SiC (space group #216), PKA on the C sublattice, bonded to 4 Si, 184-atom cell at 0 K, kicked about 3° off [110], 33° from pointing at a bonded neighbour, on a line that passes 0.2 Å from the C atom 3.1 Å ahead, one trajectory after a recoil of 24.8 eV; r²SCAN molecular dynamics; potential energy relative to the perfect crystal at 23.71 fs 17.56 eV; potential energy relative to the perfect crystal at 35.97 fs 19.23 eV; potential energy relative to the perfect crystal at 54.97 fs 19.97 eV; potential energy relative to the perfect crystal at 81.02 fs 17.83 eV; potential energy relative to the perfect crystal at 121.04 fs 16.73 eV; potential energy relative to the perfect crystal at 181.61 fs 15.22 eV
amorphous HfO2 film with TiN(001) top and bottom electrodes and 5.2 × 10¹⁴ cm⁻² of extra oxygen, Hf atom (bonded to 6 O at 2.06 to 2.33 Å and 1 N at 2.44 Å; 3.4 Å from the defect's centre; 3.4 Å into the amorphous HfO2 from the electrode's outer plane) at C on O's site (in the electrode's outer plane) in a stack; r²SCAN ΔSCF (remark: atoms' shifts narrowly missed their lab check; one small model of the interface; the stack has a lower, rebuilt form; includes a wider rearrangement of the stack; atoms move off their sites; the frozen core made Hf's shifts 21% too large in test molecules); Hf 4f chemical shift relative to the same atom in the absence of the defect -0.09 eV
bare Mo(110), reaction MoOCl4 → MoOCl3* + Cl* at a full inhibitor layer of acetylacetone (enol) (bound by Hacac → C5H7O2* + ½ H2; 3.3 per nm²), 1.54 nm² cell, gas at 10 Pa; transition-state theory on optB88-vdW//r²SCAN+rVV10 (remark: not checked against measurements; an unconfirmed saddle; each molecule is taken to wait as the bound ion; the adsorbed precursor is ionized, so this holds only at about one per cell; with estimated vibrations); Arrhenius activation energy referenced to the adsorbed state at 400 °C 1.09 eV; log10 of the forward rate constant from the adsorbed state (s⁻¹) at 400 °C 4.0; log10(forward TOF / s⁻¹) at 400 °C, without the back reaction 3.7
hydroxylated monoclinic HfO2(001), with 7.6 bridging OH per nm², after adsorbing 3.8 HF per nm², 1.05 nm² cell; HSE06//r²SCAN+rVV10; E_HOMO of the slab (vs. vacuum level) -8.06 eV; absolute conduction band edge energy of the slab (vacuum scale) -2.20 eV
transfer of an acetylacetonate ligand from Ru(acac)(CO)* to the Ru(10-11) surface, leaving Ru(CO)*, acac: acetylacetonate; optB88-vdW//rev-vdW-DF2 (remark: this method puts whole depositions too far uphill); reaction energy at infinite separation of the adsorbed species -0.08 eV
Zn(C2H5)(acac)/Rh(111), acac: acetylacetonate; optB88-vdW//rev-vdW-DF2 (remark: the same calculation in rev-vdW-DF2 missed its lab check on binding energies); adsorption free energy in the harmonic approximation at 200 °C and 10 Pa -0.85 eV; adsorption free energy in the harmonic approximation at 300 °C and 10 Pa -0.53 eV; adsorption free energy in the harmonic approximation at 400 °C and 10 Pa -0.20 eV
beta-Si3N4 (space group P63/m), Mg on Si's site next to interstitial H, charge -1; r2SCAN (remark: such values missed their lab check); N 1s E_B(defective) − E_B(pristine) in the initial-state picture for an atom 2.8 Å from the defect centre -2.22 eV; N 1s E_B(defective) − E_B(pristine) in the initial-state picture for an atom 3.0 Å from the defect centre -0.25 eV; Si 2p E_B(defective) − E_B(pristine) in the initial-state picture for an atom 3.2 Å from the defect centre -0.99 eV; average change in silicon 2p binding energy from its perfect-crystal value for 2 atoms 3.3 Å from the defect center (initial-state approximation) -0.18 eV; N 1s E_B(defective) − E_B(pristine) in the initial-state picture for an atom 3.3 Å from the defect centre -0.25 eV; Si 2p E_B(defective) − E_B(pristine) in the initial-state picture for an atom 3.4 Å from the defect centre -0.96 eV
Ti/o-HfO2/Ti stack in short circuit ((001)-oriented Pca2_1 film, (0001)-oriented metal), 8 cation planes thick, hcp Ti strained to fit the film, abrupt single-domain model, polarization counted from cubic fluorite; RPBE on r²SCAN+rVV10 geometries (remark: the same calculation in r2SCAN+rVV10 missed its lab check; includes any change in the interface's bonding); change in electron barrier height on polarisation reversal (pointing away from the electrode minus towards it) 0.28 eV
reaction Ti(N(CH3)2)(Cp)* → Ti(N(CH3)2)* + (Cp)* on N/Ti-terminated TiN(100); harmonic transition-state theory on RPBE//rev-vdW-DF2; log10 of the rate constant of the forward reaction in s⁻¹ at 200 °C -15.3; log10 of the rate constant of the forward reaction in s⁻¹ at 300 °C -10.2; log10 of the rate constant of the forward reaction in s⁻¹ at 400 °C -6.7; log10 of the backward rate constant in site⁻¹ s⁻¹ at 300 °C and unit coverages 7.5
low-density non-crystalline InGaZnO4 (mass density 5.53 g/cm³), Zn atom (bonded to 5 O at 1.92 to 2.33 Å), defect-free, quenched sample 2; LAK on r²SCAN geometries (remark: such values missed their lab check; a learned potential made the glass); ⁶⁷Zn quadrupolar coupling constant C_Q 18.0 MHz
gas-phase reaction N(CH3)3 → CH3N(CH2)CH3 + H; a collision-limit estimate on ωB97M-V//PBE0-D3(BJ) with Lindemann falloff (remark: not checked against measurements); log10 of an upper bound on the rate constant in s⁻¹ at 300 °C, in 100 Pa of N2 -17.2
amorphous In-Zn oxide (In:Zn = 1:5), Zn atom (bonded to 4 O at 1.93 to 2.00 Å) (the lower in coupling of 2 such), defect-free, quenched sample 2; LAK on r²SCAN geometries (remark: such values missed their lab check; a learned potential made the glass); ⁶⁷Zn quadrupolar coupling constant C_Q -8.3 MHz
baddeleyite (ZrO2), F_O–V_O pair, charge 0, spin 1/2, on the O site with 4 Zr at a mean 2.21 Å and the O site with 3 Zr at a mean 2.09 Å, about C1 symmetry, nucleus: Zr with 7 O at 2.04 to 2.29 Å, 5.81 Å from the atom with the most spin; HSE06 (remark: hardly checked against measurements for such a metal; the orbital term is left out, and may be large; the isotropic part lacks core polarization); ⁹¹Zr anisotropic hyperfine coupling constant b (A∥ = a + 2b) 0.46 MHz
amorphous multicomponent oxide with In, Ga and Zn cations in a mole ratio of 3:1:1, O atom (bonded to 3 Ga; 2.85 Å from the defect) at an O vacancy holding one H (charge +1; as H on metal; the missing O was bonded to 2 In and 2 Zn; nearest metals Zn at 1.8 Å, In at 2.2 Å, Zn at 2.6 Å, In at 3.1 Å and Ga at 3.1 Å); r2SCAN (remark: such values missed their lab check; a learned potential made the glass); C_Q (e²qQ/h) of ¹⁷O 6.05 MHz; electric field gradient asymmetry parameter 0.13
amorphous SiN:H containing 20 at.% hydrogen (modeled as Si44N62H26), reaction Si-H + CH3OH → Si-OCH3 + H2 of one molecule with one Si-H bond, at one 1.49 Å bond picked for a low product, with the attacked Si bonded to 1 H and 3 N, and the leaving H to 1 Si; transition-state theory on r²SCAN+rVV10 (remark: not checked against measurements; the glass is a bond-switching model; may be several orders of magnitude too high; no tunnelling or back reaction); intrinsic rate constant at 25 °C with the molecule in place at the bond (log10 of the value in s⁻¹) -22.2; log10 of the number of reactions per bond per second at 25 °C when equilibrated with the gas at 1 bar -22.2
formation of Rh(CH2CHCH2)(C2H5)I(CO)2 from Rh(CH2CHCH2)(CO)2 and CH3CH2I by gas-phase oxidative addition; r²SCAN-D4//ωB97X-D3(BJ) (remark: the same calculation in ωB97M-V missed its lab check on transition metals' reaction enthalpies); ΔH_rxn at 298 K -21.6 kJ/mol
P at the coincidence heterointerface of Rh(111) on Si-terminated 3C-SiC(111), most stable site, one solute atom per 0.75 nm², matched at 4:3 surface cells, rotated by 30°, SiC strained by 0.7% and 0.7%; r2SCAN (remark: an idealized interface, with no sites tried inside the SiC); nearest Rh neighbor distance of the P solute 2.40 Å; nearest C neighbor distance of the P solute 3.25 Å; nearest Si neighbor distance of the P solute 3.25 Å; atoms-in-molecules (AIM) charge of the P solute atom -0.01 e; Hirshfeld magnetic moment on the P solute atom 0.00 μB; volume of the Voronoi polyhedron around the P solute 13.5 Å^3
gas-phase reaction Ti(tBu)4 → TiH(tBu)3 + Me2C=CH2; r²SCAN-D4//PBE0-D3(BJ) (remark: not checked against measurements); enthalpy of reaction at 298 K 95.8 kJ/mol
the reaction CNH* → NH* + C* on Si/Ti-terminated C54-TiSi2(131) (axes a < b < c); r²SCAN+rVV10//rev-vdW-DF2 (remark: not checked against measurements; the surface itself rearranges); reaction energy at infinite separation of the adsorbed species -0.95 eV
5-layer stack of BN in Ab Bc Ca Bc Cb stacking, sites lettered from the bottom, anions in capitals; r²SCAN+rVV10 (remark: not checked against measurements); average electrostatic potential at the atoms of layer 2 relative to those of layer 1 (layers numbered from the bottom) 143.2 mV; Δn_e transferred upwards from layer 1 to layer 2 -3.27 ×10¹² cm⁻²; average electrostatic potential at the atoms of layer 3 relative to those of layer 2 (layers numbered from the bottom) 121.8 mV; Δn_e transferred upwards from layer 2 to layer 3 -3.24 ×10¹² cm⁻²; average electrostatic potential at the atoms of layer 4 relative to those of layer 3 (layers numbered from the bottom) -118.9 mV; Δn_e transferred upwards from layer 3 to layer 4 3.25 ×10¹² cm⁻²
an isolated pair of neutral Fe and Os atoms, lowest electronic state found, classical scattering by the repulsive part of the potential, by centre-of-mass energy; scalar-relativistic MP2 (remark: not checked against measurements; less sure, as one determinant describes the pair poorly; far from CCSD(T), as second order isn't enough); momentum-transfer cross section at 100 eV 3.93 Å²
hydroxylated α-cristobalite SiO2(101) (single silanols, 4.9 OH/nm²), C atom (in C13H17HfO4; bonded to O and 3 C) of the adsorbed product of the step O-Hf(MeCp)2(OMe)* + O3 → O-Hf(MeCp)(OMe)(MeCpO3)* (earlier: Hf(MeCp)2Me(OMe) binds at O-H and loses Me as CH4), coverage 0.61 per nm²; r²SCAN ΔSCF on r²SCAN+rVV10 geometries (remark: not checked against measurements; the product may have lower forms); core-level C 1s binding-energy shift (relative to C bonded to 3 C and Hf in gaseous Hf(MeCp)2Me(OMe)) 2.13 eV; initial-state part of the C 1s shift (relative to C bonded to 3 C and Hf in gaseous Hf(MeCp)2Me(OMe)) 2.35 eV; final-state (screening) part of the C 1s shift (relative to C bonded to 3 C and Hf in gaseous Hf(MeCp)2Me(OMe)) -0.22 eV
gas-phase reaction HiPr-amd → CH3CH(CH3)NHC(CH3)NCHCH3 + CH3, HiPr-amd: N,N'-diisopropylacetamidine; r²SCAN+rVV10//PBE0-D3(BJ) (remark: not checked against measurements); enthalpy of reaction at 298 K 274.7 kJ/mol
F-terminated Si(100)-(2×1) (one F per dimer atom), C atom (in C4H10Ga; bonded to 2 H, C and Ga; one of 2 alike) of reacted GaEt3 (split into C4H10FGa (with F from the slab, with no bond to the surface) and C2H5 (on Si)), coverage 0.85 per nm²; PBEsol ΔSCF on r²SCAN+rVV10 geometries (remark: its lab check passed, but had no case like this; other products may be lower); C 1s XPS peak position on a binding-energy scale zeroed at the adsorbate-free surface's vacuum level and calibrated with one measured line 289.78 eV
gas-phase dissociation MoCl5(SMe) → MoCl4(SMe) + Cl; ωB97M-V//ωB97X-D3(BJ) (remark: not checked against measurements; spin-contaminated); energy required to break the bond at T = 0 K 1.10 eV
aqueous-phase oxidation of Si(SiH3)2(OH)-GeH3 (a model cluster for SiGe) with H2O2 at the Si-Ge bond, 3 further explicit waters, etchant at 1 mol/L, multistep oxidation; PBE0-D3(BJ)/SMD//B3LYP-D4 (remark: this method missed its lab check; ωB97M-V's barriers for Ge and SiGe are far above those from measured etch rates); overall free-energy barrier ΔG‡ (25 °C, largest climb from the reactants or any earlier minimum) 82.9 kJ/mol; lg(k/s⁻¹) per bond from Eyring theory at 25 °C and c(etchant) = 1 mol/L -1.7
polar orthorhombic (Pca21) ZrO2 with Y on 3.12% of the cation sites and F on 1.56% of the anion sites, stress-free, one quasi-random Zr31YO63F cell, uniform polarization reversal with the polar and spacer layers swapping roles; HSE06 on r²SCAN+rVV10 geometries (remark: not checked against measurements); ferroelectric switching energy barrier 46.7 meV per formula unit
clean Si(001)-2×1 with its top two layers of Ge, reaction BH3(g) → BH2* + H* (dissociative adsorption) at the two atoms of one dimer (bare Ge and bare Ge), 2.36 nm² cell; HSE06-D3(BJ)//r²SCAN+rVV10 (remark: r2SCAN+rVV10 missed its lab check on barriers); activation energy with respect to the adsorbed reactant 0.13 eV; apparent barrier referenced to separated reactants -1.27 eV; reverse barrier 0.16 eV
cyclo[CH(O)CHCH2CHCHCH]_ads → cyclo[CH(O)CHCHCHCHCH]_ads + H_ads at the iridium (111) surface; rev-vdW-DF2 (remark: this method missed its lab check); E_a from the adsorbed reactant 0.67 eV
P42/nmc tetragonal Hf0.5Zr0.5O2, Mg on 3.12% of cation sites, compensating O vacancies on 1.56% of O sites, clamped to the polar phase's (111) plane at -1% biaxial strain, in its own lowest orientation, one quasi-random Zr16Hf15MgO63 cell; r²SCAN+rVV10 (remark: the tetragonal cell is distorted, and is tetragonal only on average); Born effective charge Z* of Mg (average) 2.27 e; Born effective charge Z* of Hf (average) 5.23 e; Born effective charge Z* of Zr (average) 5.36 e; Born effective charge Z* of O (average) -2.64 e
amorphous GaZnO_x (Ga/Zn = 2/1), Ga atom (bonded to 4 O and 1 H; to 4 O without the defect; 1.78 Å from the defect) at an O vacancy holding two H (charge +2; as one H on metal and a hydroxyl; the missing O was bonded to 3 Ga; nearest metals Ga at 1.6 Å, Ga at 2.0 Å, Ga at 2.7 Å, Ga at 3.4 Å and Ga at 3.4 Å); r2SCAN (remark: not checked against measurements; a learned potential made the glass; includes a lasting rearrangement of the glass; without the cell's charged background, about 0.2 eV higher per unit of positive charge; with the core hole its sign may differ); Ga 1s binding energy shift in the initial-state approximation, relative to the Ga mean in the pristine film 0.53 eV; defect-induced initial-state shift in the Ga 1s binding energy of the same atom 0.26 eV
reaction MoH(Cp)* → MoH* + (Cp)* on Si-terminated tetragonal MoSi2(112); rev-vdW-DF2 (remark: this method missed its lab check; no saddle, and the path may rise further); E_max(proposed path) − E(adsorbed reactant) 1.75 eV